DFT results

formula; system; method; remark; e33 [C/m²]; e31 [C/m²]; e15 [C/m²]; effective piezoelectric stress coefficient e31,f of a clamped film [C/m²]
Al0.75Sc0.25N (wurtzite), O content 6.25% of anion sites, compensating cation vacancies 2.08% of cation sites; (0001) film at -2% biaxial strain, one quasi-random Al35Sc12N45O3 cell, single domain; r²SCAN; not checked against measurements; 1.51; -0.73; -0.39; -1.35